crystal  symmetry  theory  remark  result
HfNbCN  P3m1, trigonal  PET-OMAD-S (machine-learned potential)  -  shear modulus (Hill average) 146.7 GPa; Young's modulus (Hill average) 371.4 GPa; elastic constant C11 486.0 GPa; elastic constant C12 175.2 GPa; elastic constant C13 132.3 GPa; elastic constant C33 529.4 GPa
Ga3PAs2  Imm2, orthorhombic  r2SCAN+D3(BJ)  -  shear modulus (Hill average) 52.02 GPa; Young's modulus (Hill average) 128.6 GPa; Poisson's ratio (Hill average) 0.236; Vickers hardness (empirical estimate) 7.855 GPa; longitudinal speed of sound in a polycrystal 5.484 km/s
Ga3Al3Sb2N4  Cm, monoclinic  PET-OMat-S (machine-learned potential)  -  shear modulus (Hill average) 55.35 GPa; Young's modulus (Hill average) 142.3 GPa; Poisson's ratio (Hill average) 0.286; longitudinal speed of sound in a polycrystal 5.921 km/s; transverse speed of sound in a polycrystal 3.242 km/s; elastic Debye temperature 431.7 K
ZrSiC2  R3m, rhombohedral  SevenNet-l3i5 (machine-learned potential)  doubtful: the cell is unstable against strain in DFT  shear modulus (Hill average) 50.89 GPa; Young's modulus (Hill average) 137.2 GPa; elastic constant C11 259.9 GPa; elastic constant C12 109.2 GPa; elastic constant C13 87.54 GPa; elastic constant C33 269.0 GPa
MnCoNi4Al4  P4mm, tetragonal  SevenNet-0 (machine-learned potential)  -  shear modulus (Hill average) 36.32 GPa; Young's modulus (Hill average) 100.5 GPa; elastic constant C11 166.3 GPa; elastic constant C12 139.7 GPa; elastic constant C13 133.4 GPa; elastic constant C33 150.8 GPa
MoAg  Cmmm  MACE-MPA-0 (machine-learned potential)  -  shear modulus (Hill average) 45.67 GPa; Young's modulus (Hill average) 126.5 GPa; Poisson's ratio (Hill average) 0.385; longitudinal speed of sound in a polycrystal 4.883 km/s; transverse speed of sound in a polycrystal 2.114 km/s; elastic Debye temperature 278.9 K
Sc3GaN4  Pmmm  r2SCAN+rVV10  -  shear modulus (Hill average) 149.0 GPa; Young's modulus (Hill average) 364.3 GPa; Poisson's ratio (Hill average) 0.222; longitudinal speed of sound in a polycrystal 9.158 km/s; transverse speed of sound in a polycrystal 5.471 km/s
LaAlSi2O7  C2, monoclinic  MACE-MPA-0+D3(BJ) (machine-learned potential)  -  shear modulus (Hill average) 71.53 GPa; Young's modulus (Hill average) 184.3 GPa; Poisson's ratio (Hill average) 0.288; longitudinal speed of sound in a polycrystal 7.436 km/s; transverse speed of sound in a polycrystal 4.057 km/s; elastic Debye temperature 595.1 K